Calculated properties

transition-state theory with Eckart tunneling on PBE0-D3(BJ)//ωB97X-D3(BJ) run on vapor-phase exchange reaction of ReCl₅ with SiH₃N(CH₃)₂ yielding Re(N(CH₃)₂)Cl₄ and SiH₃Cl (remark: not checked against measurements; overstated, as the saddle lies below the reactants; strong spin-orbit coupling is left out) finished: common logarithm of the high-pressure limiting rate coefficient in cm³ molecule⁻¹ s⁻¹ at 100 °C = -15.8, common logarithm of the high-pressure limiting rate coefficient in cm³ molecule⁻¹ s⁻¹ at 200 °C = -15.9, common logarithm of the high-pressure limiting rate coefficient in cm³ molecule⁻¹ s⁻¹ at 300 °C = -15.9, common logarithm of the high-pressure limiting rate coefficient in cm³ molecule⁻¹ s⁻¹ at 400 °C = -15.9
PBEsol on HSE06 geometries run on A-lanthana, substitutional Zr on the La site adjacent to a vacancy on the O sublattice (Zr_La–V_O), charge -2, spin 3/2, on the O site with 4 La at a mean 2.39 Å, about C3v symmetry, nucleus: Zr with 3 O at 2.06 Å, part of the defect, 3.42 Å from the atom with the most spin finished: net spin within the atom's Voronoi cell = 0.365 electrons
LAK on r2SCAN geometries run on amorphous Ga-Zn oxide (Ga:Zn = 5:1), Zn atom (bonded to 4 O; 3.84 Å from the defect) at an O vacancy (charge 0; the missing O was bonded to 3 Ga and 1 Zn; nearest metals Ga at 1.4 Å, Ga at 1.8 Å, Zn at 2.6 Å, Ga at 2.8 Å and Ga at 3.5 Å) (remark: such values missed their lab check; a learned potential made the glass; includes a lasting rearrangement of the glass) finished: ⁶⁷Zn quadrupolar coupling constant C_Q = -12.1 MHz
rev-vdW-DF2 run on atomic Ru adsorbed on Al/Ru-terminated RuAl(110) finished: Bader charge on the adsorbate (net) = -0.73 e, work function shift on adsorption at 1 adsorbate per 1.01 nm² = -0.24 eV, largest harmonic frequency of the adsorbed species = 206 cm-1
r2SCAN+rVV10 run on isolated P adatom on single-layer hexagonal BN (remark: functionals disagree on its spin) finished: shortest distance to an N atom at the transition state of the lowest-barrier hop = 3.42 Å, vertical distance above the clean surface's outermost atom at the saddle of the minimum-barrier hop = 3.38 Å, Bader charge at the transition state for the most favourable hop = 0.01 e, absolute Hirshfeld spin moment of the adatom at the saddle point of the easiest hop = 2.88 Bohr magnetons
DD-PBE0 on HSE06 geometries run on monoclinic ZrO2 [P21/c], Ca on Zr's site next to N on O's site, charge +2, spin 1/2, on the O site with 3 Zr at a mean 2.09 Å, about C1 symmetry, nucleus: Zr with 7 O at 2.04 to 2.49 Å, 3.41 Å from the atom with the most spin (remark: the isotropic part lacks core polarization) finished: ⁹¹Zr anisotropic hyperfine coupling constant b (A∥ = a + 2b) = -1.52 MHz
r2SCAN+rVV10 run on non-crystalline InGaZnO₄ with 6.9 surface OH per nm², reaction O-H* + O-AlMe(OiPr)* → (O)2Al(OiPr)* + CH4 (later ligand exchange; following O-H* + AlMe2(OiPr) → O-AlMe(OiPr)* + CH4; the grafted Al is bonded to two O of the surface), A = 1.16 nm² per surface cell (remark: one patch of a glass that a learned potential made; the ligand first passes to the surface, so it's no direct exchange) finished: zero-point vibrational energy correction to the barrier height = -0.03 eV
r2SCAN on r2SCAN+rVV10 geometries run on amorphous GeSe2, reaction Se-Se + HBr → Se-Br + H-Se of one molecule with one Se-Se bond, at one 2.35 Å bond picked as typical, with the attacked Se bonded to 1 Se and 1 Ge, and the leaving Se to 1 Se and 1 Ge at an angle of 91° to the bond (remark: barely checked against measurements; a learned potential made the glass; probably about 0.2 eV too low, to judge by coupled cluster on molecules) finished: activation energy Ea from the lowest-energy pre-reaction state at the bond = 1.29 eV